Computed values

Formula, Space group, Functional, Result
lead niobate (PbNb2O6), C2/m, SOGGA, directionally averaged hole effective mass (harmonic mean) 0.708 m_0
InGa2SbAs2, Imm2, PBEsol, volume 26.4 Å^3/atom